Task: estimate the PBEsol result for the band of the Hf-Cl stretch of Cl bonded to Hf (the higher in wavenumber of 2 such; one mode per cell) at the reacting site after the step Ge-O-H* + HfCl4 → Ge-O-HfCl3* + HCl (earlier: GeCl4 binds at O-H and loses Cl as HCl, then H2O replaces the grafted group's Cl with OH, releasing HCl (three times)) on hydroxylated (101) face of α-cristobalite SiO2 with 4.9 OH nm⁻² present as single silanols (lateral cell size 1.6 nm²) (remark: such values missed their lab check in r2SCAN+rVV10; the product may have lower forms; less sure, as it couples to atoms that were held).
Answer: harmonic vibrational frequency 393 cm^-1